DFT results

r²SCAN predicts that alpha-quartz silicon(IV) oxide (P3_221) has an incompressibility of 38 GPa. Experimentally, it has a bulk modulus of 37 GPa (α-quartz).

r²SCAN predicts that Mg substituting for Ni in CaNiN (P42/mmc) (1 in 8) has a ΔE_sub of 0.55 eV.

BLYP predicts that a film with its surfaces parallel to the (100) planes of SrMgAg (about 9 Å thick (on the ordered crystal's own axes)) has a work function φ of 2.69 eV.

r²SCAN predicts that a sheet of WMoS3Te (Cm) (1 layer) (remark: doubtful) has an IP of 6.07 eV.